Simulation summary

Task: estimate the rMGGAC result for RbBrF$_{2}$ (space group #194).
Answer: m$_{h}$* (harmonic average over directions) 3.113 m₀

Q: What does DFT (r2SCAN) give for CsK$_{2}$Ag$_{3}$C$_{6}$ (space group #12)?
A: The m$_{h}$* (harmonic average over directions) is 1.000 m₀, the highest zone-center phonon frequency of the computed cell is 2011 1/cm and the mixing energy relative to CsAgC$_{2}$ and KAgC$_{2}$ in the P4/mmm structure is 15.34 meV/atom.

Q: What does r²SCAN+rVV10 give for CdAg$_{2}$ZrS$_{4}$ (space group #82)?
A: The m$_{h}$* (harmonic average over directions) is 1.075 m₀.

Task: estimate the SCAN result for BaAs2Te4 (space group R-3m).
Answer: m$_{h}$* (harmonic average over directions) 0.294 m₀

Task: estimate the vdW-DF result for SrAl$_{2}$O$_{4}$ (strontium monoaluminate) (space group #11) (remark: doubtful).
Answer: m$_{h}$* (harmonic average over directions) 1.097 m₀

Q: What does DFT (r2SCAN) give for Zn$_{6}$S$_{2}$Te$_{3}$Se (space group #1)?
A: The m$_{h}$* (harmonic average over directions) is 0.324 m₀.

Q: What does DFT (LDA) give for MgCd$_{2}$ZnS$_{4}$ (space group #111)?
A: The m$_{h}$* (harmonic average over directions) is 0.352 m₀.

Task: estimate the DFT (r2SCAN) result for SrSc2Te4 (space group P2/m).
Answer: m$_{h}$* (harmonic average over directions) 0.285 m₀